First-principles data

Task: estimate the r²SCAN result for Bi$_3$W$_2$SbO$_{12}$ (space group P1).
Answer: r2SCAN-BTE κ$_l$ ∥ a at room temperature 1.53 W/(m K), lattice thermal conductivity along the b axis at room temperature (BTE, r2SCAN) 1.63 W/(m K), κ$_L$,c(300 K) from DFT (r2SCAN) + phonon BTE 1.08 W/(m K), thermal-conductivity-weighted median phonon mean free path at room temperature from r2SCAN BTE calculations 1.2 nm, lattice contribution to the thermal conductivity at room temperature (directional average, single isotope per element, r2SCAN + BTE) 1.38 W/(m K) and Γ$_{4ph}$/Γ$_{total}$ of heat-carrying phonons at room temperature (r2SCAN, BTE) 20.2 %

Q: What does r²SCAN+rVV10 give for CdAlBiTe (space group R3m)?
A: The r2SCAN-BTE κ$_l$ ∥ a at room temperature is 6.44 W/(m K), the lattice thermal conductivity along the b axis at room temperature (BTE, r2SCAN) is 6.44 W/(m K), the κ$_L$,c(300 K) from DFT (r2SCAN) + phonon BTE is 5.74 W/(m K), the thermal-conductivity-weighted median phonon mean free path at room temperature from r2SCAN BTE calculations is 87.9 nm, the lattice contribution to the thermal conductivity at room temperature (directional average, single isotope per element, r2SCAN + BTE) is 6.28 W/(m K) and the Γ$_{4ph}$/Γ$_{total}$ of heat-carrying phonons at room temperature (r2SCAN, BTE) is 26.9 %.

Q: What does r²SCAN give for SrTa8O14 (space group Pbam)?
A: The r2SCAN-BTE κ$_l$ ∥ a at room temperature is 4.15 W/(m K), the lattice thermal conductivity along the b axis at room temperature (BTE, r2SCAN) is 5.17 W/(m K), the κ$_L$,c(300 K) from DFT (r2SCAN) + phonon BTE is 7.30 W/(m K), the thermal-conductivity-weighted median phonon mean free path at room temperature from r2SCAN BTE calculations is 63.2 nm, the lattice contribution to the thermal conductivity at room temperature (directional average, single isotope per element, r2SCAN + BTE) is 5.59 W/(m K) and the Γ$_{4ph}$/Γ$_{total}$ of heat-carrying phonons at room temperature (r2SCAN, BTE) is 10.4 %.

Task: estimate the r²SCAN result for RaNb$_2$O$_3$(PO$_4$)$_2$ (space group R$\bar{3}$c).
Answer: r2SCAN-BTE κ$_l$ ∥ a at room temperature 1.80 W/(m K), lattice thermal conductivity along the b axis at room temperature (BTE, r2SCAN) 1.80 W/(m K), κ$_L$,c(300 K) from DFT (r2SCAN) + phonon BTE 1.25 W/(m K), thermal-conductivity-weighted median phonon mean free path at room temperature from r2SCAN BTE calculations 5.7 nm, lattice contribution to the thermal conductivity at room temperature (directional average, single isotope per element, r2SCAN + BTE) 1.62 W/(m K) and Γ$_{4ph}$/Γ$_{total}$ of heat-carrying phonons at room temperature (r2SCAN, BTE) 13.4 %

Q: What does r²SCAN+rVV10 give for orthorhombic PdS$_2$ (space group Pbca)?
A: The r2SCAN-BTE κ$_l$ ∥ a at room temperature is 30.22 W/(m K), the lattice thermal conductivity along the b axis at room temperature (BTE, r2SCAN) is 34.36 W/(m K), the κ$_L$,c(300 K) from DFT (r2SCAN) + phonon BTE is 2.96 W/(m K), the thermal-conductivity-weighted median phonon mean free path at room temperature from r2SCAN BTE calculations is 90.1 nm, the lattice contribution to the thermal conductivity at room temperature (directional average, single isotope per element, r2SCAN + BTE) is 23.61 W/(m K) and the Γ$_{4ph}$/Γ$_{total}$ of heat-carrying phonons at room temperature (r2SCAN, BTE) is 8.7 %.

Q: What does r²SCAN+rVV10 give for sillimanite (Al$_2$SiO$_5$)?
A: The r2SCAN-BTE κ$_l$ ∥ a at room temperature is 12.54 W/(m K), the lattice thermal conductivity along the b axis at room temperature (BTE, r2SCAN) is 14.42 W/(m K), the κ$_L$,c(300 K) from DFT (r2SCAN) + phonon BTE is 27.98 W/(m K), the thermal-conductivity-weighted median phonon mean free path at room temperature from r2SCAN BTE calculations is 52.1 nm, the lattice contribution to the thermal conductivity at room temperature (directional average, single isotope per element, r2SCAN + BTE) is 18.47 W/(m K) and the Γ$_{4ph}$/Γ$_{total}$ of heat-carrying phonons at room temperature (r2SCAN, BTE) is 9.6 %.
Measurements on it find a thermal conductivity of 9.09 W/(m K) (sillimanite, polycrystal, 298 K) and a thermal conductivity of 9.1 W/(m K) (sillimanite, 293 K).

Q: What does r²SCAN give for Th$_2$N$_2$Se (space group P$\bar{3}$m1)?
A: The r2SCAN-BTE κ$_l$ ∥ a at room temperature is 19.07 W/(m K), the lattice thermal conductivity along the b axis at room temperature (BTE, r2SCAN) is 19.07 W/(m K), the κ$_L$,c(300 K) from DFT (r2SCAN) + phonon BTE is 7.94 W/(m K), the thermal-conductivity-weighted median phonon mean free path at room temperature from r2SCAN BTE calculations is 59.6 nm, the lattice contribution to the thermal conductivity at room temperature (directional average, single isotope per element, r2SCAN + BTE) is 15.67 W/(m K) and the Γ$_{4ph}$/Γ$_{total}$ of heat-carrying phonons at room temperature (r2SCAN, BTE) is 6.0 %.

Task: estimate the r²SCAN+rVV10 result for In2SnTe (space group I-42d).
Answer: r2SCAN-BTE κ$_l$ ∥ a at room temperature 4.13 W/(m K), lattice thermal conductivity along the b axis at room temperature (BTE, r2SCAN) 4.13 W/(m K), κ$_L$,c(300 K) from DFT (r2SCAN) + phonon BTE 3.67 W/(m K), thermal-conductivity-weighted median phonon mean free path at room temperature from r2SCAN BTE calculations 97.6 nm, lattice contribution to the thermal conductivity at room temperature (directional average, single isotope per element, r2SCAN + BTE) 4.00 W/(m K) and Γ$_{4ph}$/Γ$_{total}$ of heat-carrying phonons at room temperature (r2SCAN, BTE) 22.0 %